crystal	space group	case	method	remark	result
Si–O bond cleavage in Si(OH)3-OSn(OH)3 (tin silicate cluster model) by H3PO4 in aqueous solution	-	explicit solvation by 3 further H2O, 1 mol dm⁻³ etchant, by an associative mechanism	ωB97M-V/SMD//B3LYP-D4	this method missed its lab check; the metal has fewer neighbors than in many solids, so may react far more easily than its film; the metal may hold too few waters; forms with a further bridge, which can be much lower, were left out	gas-phase electronic contribution to ΔG‡ at 25 °C 56.2 kJ mol⁻¹; continuum solvation component of the Gibbs free energy barrier at 25 °C -17.5 kJ mol⁻¹; zero-point vibrational energy (ZPVE) contribution to the Gibbs energy of activation at 25 °C 3.9 kJ mol⁻¹; thermal enthalpy component of the free energy barrier at 25 °C -5.1 kJ mol⁻¹; entropic component of the activation free energy (−TΔS, 25 °C) 13.2 kJ mol⁻¹
bixbyite In2O3	Ia-3	Co on In's site, S6-symmetric In site, charge +1, 1 unpaired electron	r2SCAN meta-GGA	-	Co off-site displacement Δr 0.00 Å